Computed values

compound & symmetry & system & method & remark & result \\
\hline
Sn$_{5}$Ge$_{9}$ & Cm, no. 8 & neutral Ge$_{Sn}$ center (site 5 of 5), 42-atom host supercell & r²SCAN & - & average outward displacement of the defect's nearest neighbors -0.134 Å; displacement d$_{max}$ of the most displaced host atom 0.159 Å \\
Ti$_{7}$ZrC$_{4}$ & Pm, no. 6 & neutral V$_{C}$ center (site 2 of 3), 36-atom host supercell & r²SCAN & - & average outward displacement of the defect's nearest neighbors 0.035 Å; displacement d$_{max}$ of the most displaced host atom 0.066 Å \\
GaMnTiC & P$\bar{6}$m2, no. 187 & neutral V$_{Ti}$ center, 32-atom host supercell & r²SCAN & - & average outward displacement of the defect's nearest neighbors 0.009 Å; displacement d$_{max}$ of the most displaced host atom 0.091 Å \\
SnAg$_{3}$Y$_{3}$Se$_{8}$ & R$\bar{3}$m, no. 166 & neutral V$_{Y}$ center, 30-atom host supercell & r²SCAN & - & average outward displacement of the defect's nearest neighbors 0.022 Å; displacement d$_{max}$ of the most displaced host atom 0.401 Å \\
Sn$_{2}$Pb$_{2}$S$_{3}$Se & P4mm, no. 99 & neutral S$_{Se}$ center, 32-atom host supercell & r²SCAN & - & average outward displacement of the defect's nearest neighbors -0.050 Å; displacement d$_{max}$ of the most displaced host atom 0.242 Å \\
InAu$_{4}$Pd & C2/m, no. 12 & neutral V$_{Au}$ center (next to 7 Au, 3 In and 2 Pd), 36-atom host supercell & r²SCAN & - & average outward displacement of the defect's nearest neighbors -0.066 Å; displacement d$_{max}$ of the most displaced host atom 0.202 Å \\
GeSi$_{11}$ & P31m, no. 157 & neutral Ge$_{Si}$ center (site 4 of 5), 36-atom host supercell & r²SCAN & - & average outward displacement of the defect's nearest neighbors 0.032 Å; displacement d$_{max}$ of the most displaced host atom 0.036 Å \\
Al$_{2}$GaSc$_{3}$N$_{6}$ & P$\bar{3}$m1, no. 164 & neutral Ga$_{Sc}$ center (site 2 of 2), 48-atom host supercell & r²SCAN & - & average outward displacement of the defect's nearest neighbors -0.038 Å; displacement d$_{max}$ of the most displaced host atom 0.042 Å \\
BaZnAlSi2 & I-4m2 & neutral Al vacancy, 25-atom cell & r²SCAN & - & average outward displacement of the defect's nearest neighbors 0.133 Å; displacement d$_{max}$ of the most displaced host atom 0.213 Å \\
AlPd$_{5}$Sc$_{2}$ & Pbam, no. 55 & neutral V$_{Pd}$ center (next to 2 Al, 6 Pd and 4 Sc), 32-atom host supercell & r²SCAN & - & average outward displacement of the defect's nearest neighbors -0.016 Å; displacement d$_{max}$ of the most displaced host atom 0.116 Å \\
CoFeLaB$_{2}$ & I$\bar{4}$m2, no. 119 & neutral V$_{Fe}$ center, 25-atom host supercell & r²SCAN & - & average outward displacement of the defect's nearest neighbors 0.076 Å; displacement d$_{max}$ of the most displaced host atom 0.097 Å \\
Ti6CN & P-31c & neutral C vacancy, 48-atom cell & r²SCAN & - & average outward displacement of the defect's nearest neighbors 0.005 Å; displacement d$_{max}$ of the most displaced host atom 0.038 Å \\
Cu$_{2}$Au$_{10}$Ca & P$\bar{1}$, no. 2 & neutral Au$_{Cu}$ center, 26-atom host supercell & r²SCAN & - & average outward displacement of the defect's nearest neighbors 0.090 Å; displacement d$_{max}$ of the most displaced host atom 0.124 Å \\
ZnAu$_{7}$Sr$_{2}$ & P$\bar{4}$m2, no. 115 & neutral V$_{Sr}$ center, 30-atom host supercell & r²SCAN & - & average outward displacement of the defect's nearest neighbors -0.030 Å; displacement d$_{max}$ of the most displaced host atom 0.082 Å \\
ZrIn$_{3}$Y$_{3}$Te$_{8}$ & R$\bar{3}$m, no. 166 & neutral Zr$_{In}$ center, 30-atom host supercell & r²SCAN & - & average outward displacement of the defect's nearest neighbors -0.234 Å; displacement d$_{max}$ of the most displaced host atom 0.308 Å \\
Ta5Mo3 & P4/mmm & neutral Ta vacancy (site 3 of 3), 32-atom cell & r²SCAN & doubtful: the result may have an error that comes from the set-up or the analysis & average outward displacement of the defect's nearest neighbors -0.019 Å \\
ZnHgTe$_{2}$ & P1, no. 1 & neutral V$_{Te}$ center (site 6 of 6), 24-atom host supercell & r²SCAN & - & average outward displacement of the defect's nearest neighbors -0.338 Å; displacement d$_{max}$ of the most displaced host atom 2.614 Å \\
CuBaN & P4$_{2}$/mmc, no. 131 & neutral V$_{Cu}$ center, 24-atom host supercell & r²SCAN & - & average outward displacement of the defect's nearest neighbors 0.100 Å; displacement d$_{max}$ of the most displaced host atom 0.100 Å \\
Ga$_{7}$PSb$_{6}$ & P1, no. 1 & neutral V$_{Ga}$ center (site 6 of 7), 28-atom host supercell & r²SCAN & - & average outward displacement of the defect's nearest neighbors -0.300 Å; displacement d$_{max}$ of the most displaced host atom 0.430 Å \\
Sr2Au4Ge3As & P-4m2 & neutral Ge vacancy (4-fold site), 30-atom cell & r²SCAN & - & average outward displacement of the defect's nearest neighbors 0.080 Å; displacement d$_{max}$ of the most displaced host atom 0.114 Å \\
LaBaTe$_{2}$ & P4/mmm, no. 123 & neutral Ba$_{La}$ center, 32-atom host supercell & r²SCAN & - & average outward displacement of the defect's nearest neighbors 0.108 Å; displacement d$_{max}$ of the most displaced host atom 0.121 Å \\
MgBa$_{2}$P$_{2}$ & Cmc2$_{1}$, no. 36 & neutral V$_{Ba}$ center (9-fold site), 30-atom host supercell & r²SCAN & - & average outward displacement of the defect's nearest neighbors -0.003 Å; displacement d$_{max}$ of the most displaced host atom 0.461 Å \\
ZnCdGeO$_{4}$ & Cmcm, no. 63 & neutral V$_{Zn}$ center, 28-atom host supercell & r²SCAN & - & average outward displacement of the defect's nearest neighbors 0.143 Å; displacement d$_{max}$ of the most displaced host atom 0.239 Å \\
TiHfGe & P31m, no. 157 & neutral V$_{Ti}$ center, 27-atom host supercell & r²SCAN & - & average outward displacement of the defect's nearest neighbors -0.118 Å; displacement d$_{max}$ of the most displaced host atom 0.265 Å \\
Ni$_{2}$Pt$_{3}$Ti$_{5}$Ge$_{5}$ & C2, no. 5 & neutral V$_{Ti}$ center (site 3 of 3), 30-atom host supercell & r²SCAN & - & average outward displacement of the defect's nearest neighbors -0.018 Å; displacement d$_{max}$ of the most displaced host atom 0.141 Å \\
Cd6S5Se & Cm & neutral S vacancy (site 2 of 5), 36-atom cell & r²SCAN & - & average outward displacement of the defect's nearest neighbors -0.243 Å; displacement d$_{max}$ of the most displaced host atom 0.662 Å \\
Ag$_{2}$Ca$_{4}$Sr & P2$_{1}$/m, no. 11 & neutral V$_{Ag}$ center (next to 6 Ca and 3 Sr), 28-atom host supercell & r²SCAN & - & average outward displacement of the defect's nearest neighbors 0.053 Å; displacement d$_{max}$ of the most displaced host atom 0.158 Å \\
MnY₂Se₄ & Fd3̄m, cubic & neutral Se vacancy, cell size N_atoms = 28 & r²SCAN & - & average outward displacement of the defect's nearest neighbors 0.575 Å; displacement d$_{max}$ of the most displaced host atom 2.011 Å \\
NiCrMg$_{6}$O$_{8}$ & P4/mmm, no. 123 & neutral V$_{Mg}$ center (site 1 of 3), 32-atom host supercell & r²SCAN & - & average outward displacement of the defect's nearest neighbors 0.122 Å; displacement d$_{max}$ of the most displaced host atom 0.150 Å \\
AuPdPtMg & Pmmm, no. 47 & neutral Pd$_{Pt}$ center, 32-atom host supercell & r²SCAN & - & average outward displacement of the defect's nearest neighbors 0.001 Å; displacement d$_{max}$ of the most displaced host atom 0.011 Å \\
NiPt$_{4}$RuGe$_{4}$ & Amm2, no. 38 & neutral V$_{Ge}$ center (next to 1 Ni and 6 Pt), 30-atom host supercell & r²SCAN & - & average outward displacement of the defect's nearest neighbors -0.059 Å; displacement d$_{max}$ of the most displaced host atom 0.136 Å \\
Al$_{2}$Gd$_{2}$SrO$_{7}$ & I4/mmm, no. 139 & neutral V$_{O}$ center (site 1 of 3), 48-atom host supercell & GGA-PBEsol & - & average outward displacement of the defect's nearest neighbors 0.162 Å; displacement d$_{max}$ of the most displaced host atom 0.162 Å \\